At the rev-vdW-DF2 level, the reaction Ru(acac)2(CO)2* → Ru(acac)(CO)2* + acac* on Ru(0001) precovered with 7.5 H per nm² (1.59 nm² cell, acac: acetylacetonate) (remark: the saddle is mainly another motion than the bond's breaking) shows a dTS(Ru-O), breaking bond of 2.19 Å, a transition-state imaginary-mode wavenumber with immobile slab atoms, sign dropped of 91 cm⁻¹, a transition-state net Bader charge of the adsorbate of -1.22 e and a ZPE(TS) − ZPE(reactant state) of -0.06 eV.